Simulation summary

V_O–H complex near the a-Al2O3/bixbyite In2O3(001) interface, 5.2 Å into the amorphous Al2O3 from interface 1 by TASK (remark: one site in one model; a metastable level in HSE06; the passivant doesn't stay bonded at the defect; includes a wider rearrangement of the stack; the same calculation in HSE06 missed its lab check) => ε(+2/+1) relative to the valence band maximum of bixbyite In2O3 0.49 eV